Simulation summary

Within rev-vdW-DF2, a bilayer of SnSSe (Se-Sn-S from the bottom) on GaSe in AbbA AbC stacking (sites lettered from the bottom, anions in capitals, strained to a common lattice) (remark: not checked against measurements; sensitive to the choice of valence shells) is found to have an energy measured from the AbbA BcA stacking sequence of 71.47 meV per unit cell and a d_int (distance between the layers' facing atomic planes) of 3.806 Å. An O atom (bonded to 3 Hf at 2.02 to 2.25 Å; 1.9 Å from the defect's centre; 4.9 Å into the amorphous HfO2 from the interface) at an O vacancy (charge +2; 5.1 Å into the amorphous HfO2 from the interface) in a stack of amorphous HfO2/monolayer MoS2 stack was studied in HSE06 ΔSCF on HSE06+D3(BJ) geometries (remark: atoms' shifts narrowly missed their lab check; one small model of the interface; includes a wider rearrangement of the stack), where its EB − ⟨EB⟩ for O 1s (average taken inside the amorphous HfO2 without the defect) equals 0.96 eV. the reaction NiCp2* → Ni(cyclo[CCHCHCHCH])(Cp)* + H* on Ni/Si-terminated NiSi(111) precovered with 5.2 CH3 per nm² (1.54 nm² cell) was studied in harmonic transition-state theory on optB88-vdW//rev-vdW-DF2 (remark: the same calculation in rev-vdW-DF2 missed its lab check on clean surfaces' barriers; the barrier may be too high, as the path starts above the reactants' lowest state; the layer rearranges into a higher form than its reference, and a lower one may exist; may be too fast, as any rise to the separated fragments isn't counted), where its log10 of the forward rate constant in s⁻¹ at 200 °C equals 0.0, its log10 of the forward rate constant in s⁻¹ at 300 °C equals 2.3, its log10 of the forward rate constant in s⁻¹ at 400 °C equals 3.9 and its decadic logarithm of the reactive sticking coefficient at 300 °C in the absence of blocking by the layer equals -12.6. Within r2SCAN on HSE06 geometries, the Fe(Ga)-F(i) associate in wurtzite GaN in #186 (charge -1, spin 5/2, about Cs symmetry, nucleus: F with 1 Fe at 1.95 Å and 2 Ga at 1.99 Å, part of the defect, 1.95 Å from the atom with the most spin) (remark: in a test radical the isotropic part was over 25% off the all-electron value) is found to have an isotropic part of the fluorine-19 hyperfine coupling of 74.4 MHz and an axial component b of the fluorine-19 hyperfine interaction (A∥ = a_iso + 2b) of 28.2 MHz. Within rev-vdW-DF2, RuO3(OH)(a) → RuO3(a) + OH(a), RuAl(110), Al/Ru termination (remark: this method missed its lab check; further bonds break past the saddle) is found to have an activation energy from the adsorbed reactant of 0.13 eV. A Pt(i) center in α-Al2O3 in #167 (total magnetic moment 1 μB for q = -1 and 0 μB for q = -2, metastable configuration at q = -1) was studied in HISS (remark: one charge is never the lowest (negative U); this method missed its lab check), where its (−/2−) thermodynamic transition level above the valence band edge equals 5.11 eV and its (−/2−) thermodynamic transition level below the conduction band edge equals 4.33 eV. Within r2SCAN+rVV10, an I atom (bonded to Hf, and to 3 Co of the surface) of intact adsorbed HfI4 on bare Co(0001) surface (adsorption density 1.19 nm⁻²) is found to have a d_I-Hf of 3.05 Å, a smallest r(I–Co) to a substrate atom of 2.67 Å, a maximum bond length r_max(I–Co_surf) of 2.89 Å and a height relative to the topmost heavy atom of the surface before adsorption of 2.4 Å. the reaction Mo((CH3)3CN)2(N(CH3)2)2* → Mo((CH3)3CN)2(CH3NCH2)(N(CH3)2)* + H* on Si-terminated tetragonal MoSi2(112) precovered with 1.8 (CH3)3CN per nm² (in-plane cell area 1.65 nm²) was studied in r2SCAN+rVV10//rev-vdW-DF2 (remark: the same calculation in rev-vdW-DF2 missed its lab check on clean surfaces' barriers; the barrier may be far too high, as the path may not begin at the reactant's lowest pose; the surface itself rearranges; only an estimate, as no saddle converged), where its ETS relative to the gas-phase reactant equals -1.24 eV and its ΔΔE_TS (covered − clean, each vs. gas phase) equals 0.75 eV. F on C's site next to Si on C's site in 4H-SiC in P63mc (4H polytype, charge 0, spin 1/2, on the quasi-cubic site of C and the quasi-cubic site of C, about C1 symmetry, nucleus: C with 4 Si at 1.86 to 1.91 Å, 1.86 Å from the atom with the most spin) was studied in HSE, where its smallest-magnitude principal value of the ¹³C hyperfine tensor equals 36.9 MHz, its intermediate-magnitude principal value of the ¹³C hyperfine tensor equals 38.5 MHz, its ¹³C hyperfine principal value Azz (largest in magnitude) equals 51.0 MHz and its core-polarization correction to the ¹³C Fermi-contact hyperfine coupling equals -3.03 MHz. Within LC-ωPBE-D3(BJ)/SMD//B3LYP-D4, the aqueous cleavage of the Ga-N bond of GaCl2(H2O)-NHGa(OH)2(H2O) (a cluster model of GaN) by HF2⁻ (3 further explicit waters, etchant at 1 mol/L, a path on which the metal first binds the new group) (remark: this method missed its lab check; the change with temperature is unreliable; the metal has fewer neighbors than in many solids, so may react far more easily than its film; the metal may hold too few waters; ωB97M-V's barriers on metals are below measured ones; forms with a further bridge, which can be much lower, were left out) is found to have a log10 of the pseudo-first-order Eyring rate constant per bond in s⁻¹ at 80 °C and 1 mol/L etchant of 4.2. Within r2SCAN+rVV10, layered hexagonal AlN co-doped with 16.7 cat% Ca and 16.7 cat% Ti, held flat (epitaxially strained to the (0001) plane of the wurtzite phase at +1% biaxial strain, single Al32Ca8Ti8N48 SQS) (remark: not checked against measurements) is found to have a ΔE relative to the wurtzite film of 270.9 meV per formula unit. Within DD-RSH-CAM, a Ta(In) center in InAlP2 in #115 (remark: a charge may not be stable) is found to have a q_min (lowest stable charge state) of -1 e. gas-phase homolytic dissociation of LaCl3(thf) into LaCl2(thf) and an Cl atom (thf: tetrahydrofuran) was studied in B2GP-PLYP-D3(BJ)//ωB97X-D3(BJ) (remark: not checked against measurements), where its BDE at 0 K equals 5.65 eV. A Pt(i) center in W2C in #162 was studied in r²SCAN (remark: not checked against measurements), where its E_sol(Pt) vs. bulk Pt equals 4.46 eV. Within binary-encounter-Bethe (BEB) theory on G0W0 levels//ωB97X-D3(BJ), gaseous Si(iBu)F2 (name: difluoro(isobutyl)silicon) (remark: not checked against measurements) is found to have a total electron ionization cross section at 10 eV of 0.110 Å², a total electron ionization cross section at 12 eV of 0.307 Å², a total electron ionization cross section at 15 eV of 1.44 Å², a total electron ionization cross section at 20 eV of 4.69 Å², a total electron ionization cross section at 30 eV of 10.0 Å² and a total electron ionization cross section at 50 eV of 14.7 Å². Within r²SCAN, Si substituting for Zr in amorphous Ni50Zr50 (site-averaged) (remark: not checked against measurements; a learned potential made the glass; only 2 sites gave a value) is found to have a ΔE_sub, reference: bulk Si, bulk Zr of -0.85 eV.